Task: estimate the r2SCAN result for interstitial sulfur at an asymmetric 70° grain boundary in hexagonal close-packed ruthenium, boundary planes (10 -6 -4 1)/(8 -6 -2 -9) (rank 3 among 76 sites, lowest MLIP energy first, solute density 0.99 nm⁻²).
Answer: minimum S–Ru separation 2.23 angstrom, net atomic charge of the S solute from Bader analysis -0.62 e and V_Voronoi(S solute) 11.9 Å^3